VWMoPd (space group I4mm)
functional: r2SCAN meta-GGA
energy of mixing from V2MoPd and W2MoPd in the P4/nmm structure: 8.975 meV/atom